Calculated properties

Formula	System	Functional	Remark	Quadrupole coupling C_Q of ¹⁷O [MHz]	Field-gradient asymmetry η
amorphous InGaZnO4 (cooled at 3 K/ps)	O atom (bonded to 3 Ga; 3.16 Å from the defect) at an O vacancy holding two H (charge +2; as one H on metal and a hydroxyl; the missing O was bonded to 2 In and 1 Zn; nearest metals In at 2.1 Å, Zn at 2.1 Å, In at 2.2 Å, Ga at 2.9 Å and Zn at 3.4 Å)	r2SCAN meta-GGA	such values missed their lab check; a learned potential made the glass	6.12	0.56